Simulation summary

Ta<sub>2</sub>BSb [P6<sub>3</sub>/mmc, No. 194] | DFT (r2SCAN) | Ta-site V<sub>zz</sub> 2.32 ×10²¹ V/m² | asymmetry parameter η of the Ta EFG tensor 0.00 | absolute value of eQV_zz/h at the tantalum nucleus 178 MHz | position of the highest-frequency peak in the tantalum NQR spectrum 38.1 MHz | B-site V<sub>zz</sub> 0.03 ×10²¹ V/m² | Sb-site V<sub>zz</sub> -10.9 ×10²¹ V/m²